Simulation summary

PBEsol gives Ni7CoSi2Ge2 (Pm) (at 10 GPa) a DOS within ~0.4 eV of E_F of 0.447 states/eV per atom.
LDA gives ZrTiZnGa (I-4m2) (-2.4% biaxial strain in the (001) plane) a DOS within ~0.2 eV of E_F of 0.726 states/eV per atom, an avg. Fermi velocity v_F of 3.881 10⁵ m/s, a strain energy E_s of 8.443 meV per atom and a mean in-plane normal stress in the tension-positive convention of -3.835 GPa.